B3LYP-D3(BJ) predicts that HF with trifluoroacetic acid, 210 °C, 7000 Pa (remark: the pressure is the additive's, beside 1,000 Pa of HF) has a transition state energy E_TS with the helper molecule on nitride of -0.45 eV.